We ran r²SCAN on Y4ScAg (space group P4/mmm, tetragonal) and found that its site moments (Sc) is -0.73 μB.
When Ba2AgAu (space group Amm2) is calculated with r²SCAN, the formation energy is -0.52 eV/atom.